Calculated properties

| formula | system | functional | remark | log₁₀ of the desorption rate coefficient in s⁻¹ at 200 °C | log₁₀ of the desorption rate coefficient in s⁻¹ at 300 °C | log₁₀ of the desorption rate coefficient in s⁻¹ at 400 °C |
|---|---|---|---|---|---|---|
| adsorbed CH<sub>3</sub> on Pt(111) | - | detailed balance with unit sticking on optB88-vdW//rev-vdW-DF2 | the same calculation in rev-vdW-DF2 missed its lab check on binding energies | -6.9 | -3.0 | -0.3 |
| CH3CCH adsorbed on N-terminated ε-TaN(10-11) | - | detailed balance with unit sticking on optB88-vdW//rev-vdW-DF2 | the same calculation in rev-vdW-DF2 missed its lab check on binding energies | -18.9 | -12.5 | -8.0 |
| cyclo[CH2CH2CH2CHCH] adsorbed on Al/Co-terminated CoAl(110) | - | detailed balance with unit sticking on r²SCAN+rVV10//rev-vdW-DF2 | the same calculation in rev-vdW-DF2 missed its lab check on binding energies; the slab's lower magnetic state isn't used | 0.6 | 3.6 | 5.7 |
| Al(Me-amd)(C<sub>2</sub>H<sub>5</sub>)<sub>2</sub> adsorbed on Al/Sc-terminated Al<sub>3</sub>Sc(111) | Me-amd: N,N'-dimethylacetamidinate | detailed balance with unit sticking on rev-vdW-DF2 | this method missed its lab check on binding energies | 6.4 | 8.9 | 10.7 |
| HCHO–ScSi(010) adsorption system (scandium/silicon surface termination, Miller indices in the c < a < b setting) | - | detailed balance with unit sticking on r²SCAN+rVV10//rev-vdW-DF2 | the same calculation in rev-vdW-DF2 missed its lab check on binding energies | -7.3 | -3.1 | -0.2 |
| SiBrCl3 adsorbed on Si-terminated ZrSi2(021) (axes c < a < b) | - | detailed balance with unit sticking on optB88-vdW//rev-vdW-DF2 | the same calculation in rev-vdW-DF2 missed its lab check on binding energies | 11.7 | 12.4 | 12.9 |
| cyclo[C(CH<sub>2</sub>CH<sub>3</sub>)(SiCl<sub>3</sub>)CHCHCHCH] adsorbate on the Si-terminated IrSi(011) facet (axes b < a < c) | - | detailed balance with unit sticking on optB88-vdW//rev-vdW-DF2 | the same calculation in rev-vdW-DF2 missed its lab check on binding energies | 1.1 | 4.4 | 6.6 |
| SiI3OH adsorbed on Si-terminated Mo3Si(110) | - | detailed balance with unit sticking on rev-vdW-DF2 | this method missed its lab check on binding energies | -6.1 | -2.0 | 0.9 |